First-principles data

| compound | space group | theory | result |
|---|---|---|---|
| Au2ZnGeS4 | I-4 | HSE | average volume per atom 21.3 Å³/atom |
| Pd2AgZn | Fm-3m | GGA-PBEsol | near-Fermi-level density of states (DOS, window half-width ≈ 0.2 eV) 0.202 states/eV per atom; average band velocity magnitude at E_F 8.991 10⁵ m/s; direction-averaged Drude plasma frequency 5.828 eV; product of resistivity and electron mean free path, averaged over directions 15.98 10⁻¹⁶ Ω m² |